Zr on Sc's site next to a vacancy of O in cubic Sc2O3 [Ia-3] (in its lowest form at each charge) was studied in r2SCAN (remark: not checked against measurements), where its transition level above valence band (0/-1) equals 4.43 eV, its pressure coefficient of the transition level's height above the valence band (0/-1) equals 12 meV/GPa and its pressure coefficient of the transition level's depth below the conduction band (0/-1) equals -4 meV/GPa.

Within DD-RSH-CAM, a Cl_i center in ordered In0.25Al0.75P [P-43m, no. 215] (ordered alloy) (remark: a lower state may be missing; this method missed its lab check) is found to have a transition level above valence band (+1/-1) of 1.46 eV and a transition level below conduction band (+1/-1) of 1.09 eV.